Simulation summary

rev-vdW-DF2//r2SCAN+rVV10 gives NF₃/AlN(0001) with NH₂ and NH₃ on the top-layer Al atoms in a 3:1 ratio (molecularly adsorbed at 1.00 per nm²) (remark: not checked against measurements; the slab has an unscreened polarization field) a ΔE_ads (negative means binding) of -0.14 eV.
DFT (LDA) predicts that tetragonal P42/nmc Hf₀.₅Zr₀.₅O₂ (Hf₁₆Zr₁₆O₆₄ SQS supercell, one configuration, matched to the polar phase's (101) plane at +1% biaxial strain, own lowest-energy orientation) (remark: not checked against measurements) has an average high-frequency dielectric constant ε_∞ of 5.39.
r2SCAN ΔSCF predicts that the Si_Zn–V_Zn center in wurtzite zinc monoxide (P6₃mc, No. 186) (charge 0, atom: Si with 4 O at 1.62 to 1.68 Å, part of the defect) (remark: such values missed their lab check; the frozen core may make Si's shifts 10 to 20% too large) has a Si 2p core-level binding energy shift relative to substitutional Si on the Zn site in charge state +2 of -0.90 eV, an initial-state component of the Si 2p XPS chemical shift, referenced to silicon substituting for zinc in the +2 charge state of -0.93 eV and a final-state contribution to the Si 2p core-level shift relative to Si on the Zn site in charge state +2 of 0.03 eV.
transition-state theory on RPBE with r2SCAN+rVV10's prefactor predicts that a W self-adatom on W(110) with 25 at.% In in the outermost layer (remark: not checked against measurements; the adatom is metastable, as it's lower once it enters or rearranges the surface; the added element's arrangement is assumed) has a hopping rate per path in the easiest direction at 25 °C of 5.7e-31 s⁻¹, a hopping rate per path in the easiest direction at 100 °C of 2.5e-22 s⁻¹, a hopping rate per path in the easiest direction at 250 °C of 1.8e-12 s⁻¹ and a hopping rate per path in the easiest direction at 400 °C of 5.3e-07 s⁻¹.
binary-encounter-Bethe (BEB) theory on Hartree-Fock orbitals with an ωB97M-V threshold gives gaseous Ni(OH)(acac) (name: (acetylacetonato)(hydroxo)nickel) (remark: not checked against measurements; its ionization threshold is unsure; Hartree-Fock's electronic state may differ from DFT's) a total electron impact ionisation cross-section at 10 eV of 0.170 Å², a total electron impact ionisation cross-section at 12 eV of 0.525 Å², a total electron impact ionisation cross-section at 15 eV of 1.57 Å², a total electron impact ionisation cross-section at 20 eV of 4.53 Å², a total electron impact ionisation cross-section at 30 eV of 9.71 Å² and a total electron impact ionisation cross-section at 50 eV of 14.9 Å².
hybrid DFT (HSE06) predicts that the N_Ge–Fᵢ center in germanium-I (most stable configuration of each charge state) has a hydrostatic strain-induced shift in formation energy for charge state q = 0 at ΔV/V = -1.5% of -56 meV and a change in defect formation energy at -1% strain under uniaxial stress along [110] for charge state 0, most favorable orientation of -112 meV.
BEEF-vdW on rev-vdW-DF2 geometries gives an ordered monolayer of the carboxylic acid C13H10O2 (R-COOH → RCOO* + H*, R = biphenyl-4-yl, H* on a surface anion) on bare anatase TiO2(101) (2.58 molecules per nm², 1 per cell) (remark: not checked against measurements) a ΔE_rxn per molecule (vs uncoated surface + gas, negative if favourable) of -1.32 eV.
rev-vdW-DF2//r2SCAN+rVV10 gives bis(ethylcyclopentadienyl)ruthenium adsorbed on a full inhibitor layer of butanethiol (bound by BuSH + OH* → C4H9S* + H2O; 5.2 per nm²), less one molecule per cell, on a-InGaZnO₄ slab with 6.9 surface OH per nm² (in-plane cell area 1.16 nm²) (remark: not checked against measurements; one patch of a glass that a learned potential made; the slab has a lower form) an adsorption energy for molecular (undissociated) adsorption, negative if favourable of -0.65 eV.
DFT (LDA) predicts that layered hexagonal phase of Al₀.₇₅Sc₀.₂₅N with germanium on 18.8% of the cation sites and a compensating cation-vacancy concentration of 6.25% of those sites, constrained to stay flat (stress-free, Al₂₄Sc₁₂Ge₉N₄₈ SQS supercell, one configuration) (remark: not checked against measurements) has an energy relative to the wurtzite-type (B4) structure of 116.1 meV per formula unit.
DFT (r2SCAN) predicts that Co at the Σ7 (321)[-111] symmetric tilt grain boundary in fcc Cu (substituting on the most open Cu site, one solute atom per 0.96 nm²) (remark: this method missed its lab check) has an energy change on moving the solute from a substitutional site in bulk Cu to the segregation site of -0.02 eV.
DFT-PBEsol gives zinc-blende-type AlN alloyed with Lu at a cation fraction of 33.3% (stress-free, Al₃₂Lu₁₆N₄₈ SQS supercell, one configuration) (remark: the same calculation in HSE06 missed its lab check) a calculated energy band gap (counting any defect levels) of 2.68 eV.
PBE0-D3(BJ) gives the gas-phase reaction GaI → Ga + I (remark: not checked against measurements; spin-orbit coupling is treated only roughly) a ΔH_diss(298 K) of the bond of 332.7 kJ mol⁻¹ and a molar reaction entropy Δ_rS_m at 298 K and 1 bar of 90 J/(mol K).
HSE06-D3//r2SCAN+rVV10 gives OH adsorbed on GaN(0001), with OH on three in four of the top Ga atoms and H2O on the rest (molecularly adsorbed at 0.95 per nm²) (remark: not checked against measurements; a self-trapped state could be lower; the gap nearly closes, so it's sensitive to the cell and method; the slab has an unscreened polarization field; the surface is metastable, as it has a lower form; at best metastable, as a reacted form is lower in r2SCAN+rVV10; a bond of the surface opens) a ΔE_ads (negative means binding) of 0.10 eV.
rev-vdW-DF2//r2SCAN+rVV10 predicts that initially unpassivated silver (111) surface with iodine adsorbed to an areal density of 3.5 atoms/nm² (0.86 nm² slab cell) (remark: r2SCAN+rVV10 missed its lab check on level shifts) has a work function (WF) of 5.04 eV and a work function change relative to the unmodified surface of 0.30 eV.
RPBE//rev-vdW-DF2 predicts that adsorbed Si₂H₆ on Mo(110) with preadsorbed O at 8.0 atoms/nm² (slab cell with a surface area of 1.12 nm²) (remark: the same calculation in rev-vdW-DF2 missed its lab check on clean surfaces; the layer rearranges into a higher form than its reference, and a lower one may exist; an adsorbate has partly split; an adsorbed state may be short-lived; it may split as it lands) has a binding energy to the surface (negative if bound) of -1.06 eV.
ωB97M(2)//PBE0-D3(BJ) predicts that the gas-phase reaction SeHI → Se + HI (remark: not checked against measurements; spin-orbit coupling is treated only roughly) has a reaction enthalpy at 298 K of 189.8 kJ mol⁻¹.
r2SCAN on r2SCAN+rVV10 geometries predicts that a C atom (bonded to H and 2 C; one of 2 alike) of intact adsorbed aniline on bare Ru(0001) (coverage 0.99 per nm²) has a ground-state partial charge on C from Bader analysis of -0.17 e, a C Bader charge (core-hole state, incl. hole charge) of -1.21 e and a screening electrons gained by the adsorbate with the core hole (Bader count, which overstates charge transfer) of 0.86.
harmonic transition-state theory on optB88-vdW//rev-vdW-DF2 gives the reaction Al(C2H5)3* → Al(C2H5)2* + C2H5* on Al/Ni-terminated NiAl(110) precovered with 2.1 CH2CHCH2 per nm² (slab cell with a surface area of 0.94 nm²) (remark: the same calculation in rev-vdW-DF2 missed its lab check on clean surfaces' barriers; only an estimate, as no saddle converged; may be too fast, as any rise to the separated fragments isn't counted) a base-10 logarithm of the forward reaction rate constant in s⁻¹ at 200 °C of 8.3, a base-10 logarithm of the forward reaction rate constant in s⁻¹ at 300 °C of 8.9, a base-10 logarithm of the forward reaction rate constant in s⁻¹ at 400 °C of 9.2 and a log₁₀ of the reaction probability per gas-surface collision at 300 °C, without blocking by the layer of 0.0.
ωB97M-V//ωB97X-D3(BJ) gives the gas-phase dissociation GaMe2(NEtMe)⁻ → GaMe2 + NEtMe⁻ (remark: not checked against measurements; the ion is at best metastable) a reaction energy for dissociation at 0 K of 2.58 eV.
PBEsol + spin-orbit coupling + Landauer transport gives the bcc W(110) / 6 atomic planes of Ta-terminated anti-CdI2-type Ta2N(0001) / bcc W(110) junction (listed from the bottom up, matched at 9:8:9 surface cells, strained by up to 2.1%, close-packed rows parallel) (remark: the same calculation in r2SCAN missed its lab check on sharp joins of pure metals; an idealized interface) an area-normalized resistance of 2.92 fΩ m², a mean electron reflection probability of 68.6 % and a Landauer conductance per unit cross-sectional area of 0.2348 ×10¹⁵ S/m².
transition-state theory on rev-vdW-DF2//r2SCAN+rVV10 predicts that the reaction [C6H5N]H* + MoCp2H2 → [C6H5N]MoH(C5H5)2* + H2 (MoCp2H2 = bis(cyclopentadienyl)dihydridomolybdenum) at a full inhibitor layer of aniline (bound by aniline + OH* → C6H6N* + H2O; 4.5 per nm²) on a-Al₂O₃ slab with 7.2 surface OH per nm² (A = 1.11 nm², P = 10 Pa) (remark: not checked against measurements; from a constrained structure, not a true saddle; one patch of a glass that a learned potential made; the final products' energy is unknown; the slab has a lower form; with estimated vibrations) has a lg(r_net / s⁻¹) per site, competing pathways excluded, T = 150 °C of -71.7, a lg(r_net / s⁻¹) per site, competing pathways excluded, T = 250 °C of -58.2 and a lg(r_net / s⁻¹) per site, competing pathways excluded, T = 350 °C of -49.0.
DFT (r2SCAN) predicts that a Ga atom (bonded to 4 O; 3.96 Å from the defect) at an O vacancy holding one H (charge -1; as H on metal; the missing O was bonded to 4 Ga; nearest metals Ga at 1.2 Å, Ga at 1.5 Å, Ga at 3.2 Å, Ga at 3.4 Å and Ga at 3.4 Å) in amorphous Ga2O3 (remark: not checked against measurements; a learned potential made the glass; metals trap two of the electrons, and in HSE06 such forms are almost never as stable as charge +1; without the cell's charged background, about 0.2 eV higher per unit of positive charge; with the core hole its sign may differ) has a Ga 1s binding energy shift in the initial-state approximation, relative to the Ga mean in the pristine film of 0.10 eV and a Ga 1s binding energy shift in the initial-state approximation, relative to the same atom without the defect of -0.07 eV.
a mean-field microkinetic model on r2SCAN+rVV10//rev-vdW-DF2 (worse than guessing on published processes) predicts that Ir grown on Ir(211) by thermal ALD from alternating exposures to (MeCp)Ir(cod) and H₂O (doses: 10 Pa for 2 s then 100 Pa for 10 s, with 5 s purges, cod: 1,5-cyclooctadiene) (remark: this model missed its lab check; every site acts as a step edge in the model; the precursor already loosens a ligand as it lands; the model has no sink for the precursor's carbon, so any that stays limits growth; no growth of Ir, with solid C favoured; that may be false, as this functional puts deposition too far uphill) has a net GPC (Ir, 100 °C) of 0.00 atoms/nm², a net GPC (Ir, 200 °C) of 0.00 atoms/nm² and a net GPC (Ir, 300 °C) of 0.00 atoms/nm².
hybrid DFT (HSE06) predicts that interstitial H in amorphous In-Ga-Zn oxide (In:Ga:Zn = 3:2:1) (174-atom sample no. 8, Fermi level at the conduction band minimum, against ½H2) (remark: a learned potential made the glass; not checked against measurements) has an E_form (q = +1, most stable site) of -0.97 eV and a formation energy of the charge -1 defect at its most stable site, with only hydrides counted in the -1 state of 0.44 eV.
ωB97M(2)//PBE0-D3(BJ) gives the gas-phase reaction ZnI2 → Zn + I2 (remark: not checked against measurements) a reaction enthalpy at 298 K of 281.0 kJ mol⁻¹.
DFT-PBEsol gives the band of the skeletal bend at C bonded to two C and Si (mixed with the C-C stretch of CH bonded to two C; antisymmetric Si-O stretch of O bonded to two Si; one mode per cell) at the reacting site after the step O-H* + SiPh(OMe)3 → O-SiPh(OMe)2* + MeOH on α-cristobalite SiO2(101) with 4.9 single silanols per nm² (1.6 nm² cell) (remark: not checked against measurements; the product may have lower forms) an IR intensity per cell with the field normal to the surface of 8.5 km/mol.
transition-state theory on rev-vdW-DF2//r2SCAN+rVV10 gives the reaction HfCl4 → HfCl3* + Cl* at a full inhibitor layer of butylphosphonic acid (bound by BuPO3H2 → PC4H10O3* + H*; 3.8 per nm²), less one molecule per cell, on clean (001) surface of C54-type TiSi₂ (A = 1.57 nm², P = 10 Pa) (remark: not checked against measurements; an unconfirmed saddle; other bonds change too; the product can fall back, so it assumes a further step that takes 1 s; the slab has a lower form; with estimated vibrations) a lg(r_net / s⁻¹) per site, competing pathways excluded, T = 150 °C of -2.6, a lg(r_net / s⁻¹) per site, competing pathways excluded, T = 250 °C of -2.2 and a lg(r_net / s⁻¹) per site, competing pathways excluded, T = 350 °C of -3.0.
PBE0-D3(BJ)/SMD//B3LYP-D4 predicts that the aqueous reaction H2O2 + Ge(OH)3(NHGe(OH)3) → Ge(OH)3(OOH) + Ge(OH)3(NH2) (undissociated molecules at 1 mol/L in pure water, no explicit solvent) (remark: checked against only a few measurements) has a reaction Gibbs energy Δ_rG at 25 °C of 1.8 kJ mol⁻¹.
RPBE predicts that diffusion of nickel-site manganese via nickel vacancies in MnP-type nickel monosilicide (Pnma, No. 62) (path: the lowest for long-range travel) (remark: a rival form or path lies close; not checked against measurements) has a lowest principal value of the elastic dipole difference, saddle point minus orientation-averaged ground state (positive = expansive) of 0.5 eV, an intermediate principal component of the activation elastic dipole, saddle point minus orientation-averaged ground state (positive if it expands the crystal) of 4.5 eV and a largest eigenvalue of ΔP_ij = P_ij(saddle) − ⟨P_ij(ground state)⟩ averaged over orientations (positive for lattice expansion) of 6.6 eV.
r2SCAN+rVV10 predicts that a free-standing (111) slab of cubic (Fm-3m) ZrO₂ with 5 cation layers (at -1.5% biaxial strain, bare, held to its symmetry) (remark: the same calculation in HSE06 missed its lab check; keeps its phase only while its symmetry is held; the k-mesh can miss a band edge) has a depth of the bulk valence band maximum below the average of the two surface vacuum levels of 7.34 eV.
hybrid DFT (HSE06) predicts that Y_Ge in orthorhombic germanium(II) selenide (remark: a further charge may be stable; this method missed its lab check) has a highest thermodynamically stable charge state of 1 e and a lowest stable charge state q of 0.00 e.
DFT-PBEsol gives the Σ3 (441)/(225)[1-10] asymmetric tilt grain boundary in rock-salt MgO (remark: not checked against measurements) a work of separation of the interface of 3.62 J m-2.